Computed values

BaSrNi2Zn2Ge4 (space group C222, #21)
functional: HSE06 hybrid DFT
mean atomic volume: 19.5 Å3/atom